Simulation summary

Ir₃B₂ (space group Imma) by BEEF-vdW → electronic density of states near the Fermi level (within about 0.2 eV) 0.365 states/eV per atom
UPd₅Al₂ (space group I4/mmm) by LDA → electronic density of states near the Fermi level (within about 0.2 eV) 1.388 states/eV per atom, spin polarisation near the Fermi level 82.73 %, maximum local spin moment 1.820 μ_B
WInO₄ (space group Cmmm), uniaxially strained by +2% along [010] by r²SCAN → electronic density of states near the Fermi level (within about 0.2 eV) 0.181 states/eV per atom, strain energy 3.721 meV per atom, uniaxial tensile stress (negative in compression) 5.154 GPa
RbCo₃O₆ (space group C2/m), biaxial ε∥ = +1%, (010) plane by GGA-PBEsol → electronic density of states near the Fermi level (within about 0.2 eV) 0.672 states/eV per atom, spin polarisation near the Fermi level -89.40 %, maximum local spin moment 0.544 μ_B, strain energy 1.000 meV per atom, average in-plane stress (σxx + σyy)/2 (tensile > 0) 1.488 GPa
AgRhSi₂ (space group P2₁/m) by GGA-PBEsol → electronic density of states near the Fermi level (within about 0.2 eV) 0.274 states/eV per atom, GH 28.10 GPa, Young's modulus E in the Hill approximation 78.43 GPa, Poisson's ratio (Voigt–Reuss–Hill average) 0.395, polycrystalline longitudinal elastic wave velocity vl 4.722 km s⁻¹, speed of sound (shear waves, polycrystal) 1.964 km s⁻¹
InB₃NP₃ (space group Pm), under 3 GPa pressure by GFN1-xTB (tight binding) → electronic density of states near the Fermi level (within about 0.2 eV) 0.160 states/eV per atom
SnPbAs₂ (space group R3m), under +1.2% shear between [112̄0] and [11̄00] by rMS-RPBEl → electronic density of states near the Fermi level (within about 0.2 eV) 0.455 states/eV per atom, average Fermi velocity 7.893 10⁵ m/s
Mo₃CrAl₂C₂ (space group P3m1), under +6.75% shear between [11̄00] and [112̄0] by r²SCAN → electronic density of states near the Fermi level (within about 0.2 eV) 0.621 states/eV per atom, strain energy 23.58 meV per atom, shear stress 8.476 GPa
GeSe (space group P63/mmc), -1.2% biaxial strain in the (10-10) plane by HSE06 → electronic density of states near the Fermi level (within about 0.2 eV) 0.039 states/eV per atom, strain energy 2.331 meV per atom, average in-plane stress (σxx + σyy)/2 (tensile > 0) -1.406 GPa
UCo₂Ni₂In (space group Imm2) by HSE06 → electronic density of states near the Fermi level (within about 0.2 eV) 0.402 states/eV per atom
MnCo₂Ni₅ (space group Cmmm) by WC → electronic density of states near the Fermi level (within about 0.2 eV) 1.179 states/eV per atom, spin polarisation near the Fermi level -33.86 %, maximum local spin moment 2.745 μ_B
Mo2AlN (space group P63/mmc) by r²SCAN+rVV10 → electronic density of states near the Fermi level (within about 0.2 eV) 0.652 states/eV per atom